amorphous organosilicate dielectric (SiCOH) with a CH₂ bridge fraction of 0.25 (model composition Si₃₂C₁₆O₄₈H₃₂), reaction Si-O + H2O → Si-OH + H-O of one molecule with one Si-O bond, at one 1.62 Å bond picked for a low product, with the attacked Si bonded to 4 O, and the leaving O to 2 Si at an angle of 162° to the bond by r2SCAN+rVV10 (remark: not checked against measurements; the glass is a bond-switching model) -> energy of the molecule beside the bond before it reacts (relative to the free gas and the empty glass) -0.44 eV
hydrogen-free silicon oxycarbide glass with 9 atomic percent carbon (simulated as Si₄₂C₁₀O₆₄), reaction Si-C + H2 → Si-H + H-C of one molecule with one Si-C bond, at one 1.98 Å bond picked for a low transition state and for a low product, with the attacked Si bonded to 3 O and 1 C, and the leaving C to 4 Si at angles of 108°, 108° and 120° to the bond by r2SCAN on r2SCAN+rVV10 geometries (remark: not checked against measurements; the glass is a bond-switching model) -> energy of the molecule beside the bond before it reacts (relative to the free gas and the empty glass) -0.05 eV
amorphous organosilicate dielectric (SiCOH) averaging 0.67 methyl groups per silicon atom (simulated as Si₂₇C₁₈O₄₅H₅₄), reaction Si-CH3 + CH3OH → Si-OCH3 + CH4 of one molecule with one Si-CH3 bond, at one 1.84 Å bond picked for a low transition state and for a low product, with the attacked Si bonded to 3 O and 1 C, and the leaving C to 3 H and 1 Si at angles of 109°, 112° and 112° to the bond by r2SCAN+rVV10 (remark: not checked against measurements; the glass is a bond-switching model) -> energy of the molecule beside the bond before it reacts (relative to the free gas and the empty glass) -0.61 eV
a-Si₂N₂O, reaction Si-N + H2 → Si-H + H-N of one molecule with one Si-N bond, at one 1.88 Å bond picked for a low transition state and for a low product, with the attacked Si bonded to 4 N, and the leaving N to 3 Si at angles of 89° and 156° to the bond by r2SCAN on r2SCAN+rVV10 geometries (remark: not checked against measurements; a learned potential made the glass) -> energy of the molecule beside the bond before it reacts (relative to the free gas and the empty glass) 0.64 eV
a-Na₂Si₂O₅, reaction Si-O + H2O → Si-OH + H-O of one molecule with one Si-O bond, at one 1.56 Å bond picked as typical, with the attacked Si bonded to 4 O, and the leaving O to 1 Si and 3 Na at angles of 112°, 113° and 144° to the bond by PBE0-D3(BJ) on r2SCAN+rVV10 geometries (remark: not checked against measurements; a learned potential made the glass; other bonds change too; the search is unsure in glasses with a metal; includes a lasting rearrangement of the glass) -> energy of the molecule beside the bond before it reacts (relative to the free gas and the empty glass) -0.42 eV
Si₃₆N₂₂C₂₈H₅₄ model of a-SiCN:H at 39 at% H, reaction Si-H + H2O → Si-OH + H2 of one molecule with one Si-H bond, at one 1.5 Å bond picked as typical, with the attacked Si bonded to 1 H, 1 N and 2 C, and the leaving H to 1 Si by r2SCAN on r2SCAN+rVV10 geometries (remark: not checked against measurements; the glass is a bond-switching model) -> energy of the molecule beside the bond before it reacts (relative to the free gas and the empty glass) -0.32 eV
amorphous phosphosilicate with a 1:8 phosphorus-to-silicon atom ratio (represented by Si₃₂P₄O₇₄), reaction P-O + HCl → P-Cl + H-O of one molecule with one P-O bond, at one 1.56 Å bond picked as typical, with the attacked P bonded to 4 O, and the leaving O to 1 P and 1 Si at an angle of 144° to the bond by rev-vdW-DF2 on r2SCAN+rVV10 geometries (remark: not checked against measurements; the glass is a bond-switching model) -> energy of the molecule beside the bond before it reacts (relative to the free gas and the empty glass) -0.43 eV
a-Zr₂Al₂O₇, reaction Al-O + NH3 → Al-NH2 + H-O of one molecule with one Al-O bond, at one 1.96 Å bond picked as typical, with the attacked Al bonded to 5 O, and the leaving O to 1 Al and 2 Zr at angles of 102° and 139° to the bond by rev-vdW-DF2 on r2SCAN+rVV10 geometries (remark: not checked against measurements; a learned potential made the glass; other bonds change too; the search is unsure in glasses with a metal) -> energy of the molecule beside the bond before it reacts (relative to the free gas and the empty glass) 1.32 eV